Calculated properties

CuIrCoSn (F-43m) was studied in PBEsol, where its E_f equals 0.01 eV per atom. Within LDA, Tl2SnCl6 (Fm-3m) (+1.5% biaxial strain in (001), no Poisson relaxation) is found to have an effective mass of electrons of 0.38 m_0. Ti2NiF9 (P-3m1) was studied in CHGNet 0.3.0 (machine-learned potential), where its lowest optical phonon frequency at Γ (imaginary shown as negative) equals 53.88 1/cm. Within PBEsol, Ni4Te3SO4 (I4mm) (spins ferromagnetic) is found to have a lattice parameter a of 5.279 Å, a c-axis lattice parameter of 14.04 Å, a mass density of 6.057 g/cc and a mean nearest-neighbor separation of 2.085 Å. Cs4ZnCdSb2H2 (Pm) (-1% uniaxial deformation along [001]) was studied in GLLB-SC, where its calculated energy band gap equals 2.45 eV. Within r2SCAN, Nb3Ru5Cu4 (Pmmm) is found to have a DOS near E_F (about ±0.4 eV) of 0.638 states/eV per atom, a Hill-averaged shear modulus G_H of 97.89 GPa, a Young's modulus (Voigt–Reuss–Hill average) of 257.9 GPa, a ν (Hill average) of 0.317, a polycrystalline longitudinal sound velocity of 5.941 km/s and a polycrystalline transverse sound velocity of 3.073 km/s. SnTe (I4/mmm) (in the PbTe lattice) was studied in HSE06, where its calculated energy band gap equals 0.46 eV. In experiments on unstrained SnTe (phase not stated), the band gap is 0.3 eV (4.2 K, direct, band order inverted at L). Within PBEsol, Rb2PbSb2 (Ibam) is found to have an average volume per atom of 43.7 Å³ per atom.